DFT results

YZrCoNiAl (#25) was studied in r2SCAN meta-GGA, where its formation energy equals -0.40 eV/atom.

TaMoS2Se2 (P2/m) was studied in r2SCAN+D3(BJ), where its formation energy equals -0.98 eV/atom.